Computed values

Task: estimate the r²SCAN result for CuPdRhTi (Pmmm).
Answer: heat of formation -0.6 eV atom⁻¹